We ran PBEsol on Pb2HgSSe2 (P3m1) and found that its average electron effective mass is 0.11 m_e.